Simulation summary

gaseous WPhF5 (name: pentafluoro(phenyl)tungsten) was studied in ωB97M-V//ωB97X-D3(BJ), where its cation relaxation energy (E_rearranged − E_neutral geometry) equals -0.62 eV and its ΔE_relax (anion, neutral geometry → anion geometry) equals -0.44 eV.
Within ωB97M-V//ωB97X-D3(BJ), gaseous AlCl(NMe2) (name: chloro(dimethylamido)aluminium) is found to have a change in cation energy upon geometry optimization from the neutral structure of -1.01 eV and a ΔE_relax (anion, neutral geometry → anion geometry) of -0.46 eV.
gaseous PdH(acac) (name: (acetylacetonato)hydridopalladium) was studied in ωB97M-V//ωB97X-D3(BJ), where its cation relaxation energy (E_rearranged − E_neutral geometry) equals -2.08 eV and its ΔE_relax (anion, neutral geometry → anion geometry) equals -0.47 eV.
Within ωB97M-V//ωB97X-D3(BJ), gaseous P(NH2)3 (name: triaminophosphine) is found to have a change in cation energy upon geometry optimization from the neutral structure of -0.90 eV.
gaseous SiH(NMe2)2 (name: bis(dimethylamido)hydridosilicon) was studied in ωB97M-V//ωB97X-D3(BJ), where its change in cation energy upon geometry optimization from the neutral structure equals -1.38 eV and its ΔE_relax (anion, neutral geometry → anion geometry) equals -0.75 eV.
Within ωB97M-V//ωB97X-D3(BJ), gaseous Re(O)H (name: hydridooxorhenium) (remark: a ground state's spin is unsure) is found to have a change in cation energy upon geometry optimization from the neutral structure of -0.15 eV and a ΔE_relax (anion, neutral geometry → anion geometry) of -0.13 eV.
gaseous MoHF2 (name: difluorohydridomolybdenum) was studied in ωB97M-V//ωB97X-D3(BJ), where its change in cation energy upon geometry optimization from the neutral structure equals -0.39 eV and its ΔE_relax (anion, neutral geometry → anion geometry) equals -0.45 eV.
Within ωB97M-V//ωB97X-D3(BJ), gaseous AlCl2Br (name: bromodichloroaluminium) is found to have a change in cation energy upon geometry optimization from the neutral structure of -0.45 eV and a ΔE_relax (anion, neutral geometry → anion geometry) of -1.18 eV.
gaseous Sn(O2CH) (name: (formato)tin) was studied in ωB97M-V//ωB97X-D3(BJ), where its change in cation energy upon geometry optimization from the neutral structure equals -0.11 eV.
gaseous MgH(vinyl) (name: hydrido(vinyl)magnesium) was studied in ωB97M-V//ωB97X-D3(BJ), where its change in cation energy upon geometry optimization from the neutral structure equals -0.65 eV.
Within ωB97M-V//ωB97X-D3(BJ), gaseous (SiF3)2O (name: hexafluorodisiloxane) is found to have a change in cation energy upon geometry optimization from the neutral structure of -1.22 eV.
Within ωB97M-V//ωB97X-D3(BJ), gaseous GaMe2(GeH3) (name: (germyl)dimethylgallium) is found to have a change in cation energy upon geometry optimization from the neutral structure of -0.91 eV.
gaseous Mg(O2CH)2 (name: bis(formato)magnesium) was studied in ωB97M-V//ωB97X-D3(BJ), where its cation relaxation energy (E_rearranged − E_neutral geometry) equals -1.10 eV.
Within ωB97M-V//ωB97X-D3(BJ), gaseous TaPhF4 (name: tetrafluoro(phenyl)tantalum) is found to have a change in cation energy upon geometry optimization from the neutral structure of -0.36 eV and a ΔE_relax (anion, neutral geometry → anion geometry) of -0.41 eV.
gaseous WFCl5 (name: pentachlorofluorotungsten) was studied in ωB97M-V//ωB97X-D3(BJ), where its change in cation energy upon geometry optimization from the neutral structure equals -1.10 eV and its ΔE_relax (anion, neutral geometry → anion geometry) equals -0.24 eV.
Within ωB97M-V//ωB97X-D3(BJ), gaseous AlMeF2 (name: difluoro(methyl)aluminium) is found to have a change in cation energy upon geometry optimization from the neutral structure of -1.14 eV.